compound & space group & system & functional & remark & result \\
\hline
Au$_2$Nb$_3$(110) surface & No. 139 & film thickness 9.5 Å & PBEsol & - & electronic DOS in a window of about ±0.2 eV centered on the Fermi energy 0.763 states/eV per atom \\
Ge2Si & C2 & (100) surface, 8.3 Å film, hydrogen-capped & r2SCAN & doubtful: the cell isn't fully relaxed & electron affinity χ 3.4 eV \\
Sc2V3O8 & C2/m & Cl substituting for O (next to 1 Sc and 2 V), 1 in 16 & PBEsol & doubtful: the cell isn't fully relaxed & electronic DOS in a window of about ±0.4 eV centered on the Fermi energy 0.498 states/eV per atom; spin polarization near E$_F$ 58.88 %; total spin magnetic moment of the cell 10.23 μ_B; largest atomic spin magnetic moment 1.407 μ_B \\
Ga$_3$PtRu$_2$ & - & (010) slab, ~13 Å thick ({110} of the parent cubic lattice), outermost Ru replaced by Fe & LDA & - & work function φ 4.9 eV \\
YZrZn2 & Fm-3m & - & r2SCAN+SOC & - & electronic DOS in a window of about ±0.4 eV centered on the Fermi energy 0.849 states/eV per atom \\
Pb2SSe & Fmmm & (010) surface, 15.0 Å film & r2SCAN+rVV10 & doubtful: it includes the strain energy of another functional's geometry & E$_{surf}$ 0.4 J m⁻² \\
PtCo$_2$Fe$_2$ & No. 160 & neutral Pt-on-Fe antisite (next to 6 Co and 6 Fe), 35-atom host supercell & r2SCAN & - & electronic DOS in a window of about ±0.4 eV centered on the Fermi energy 0.736 states/eV per atom; spin polarization near E$_F$ -60.60 %; total spin magnetic moment of the cell 66.47 μ_B; largest atomic spin magnetic moment 3.099 μ_B \\
Fe$_2$CuInSe$_4$ & No. 121 & - & PBEsol+DMFT & - & highest long-lived on-site d-electron moment in the paramagnetic (PM) phase 3.805 μ_B; maximum instantaneous local moment of a d shell 3.837 μ_B \\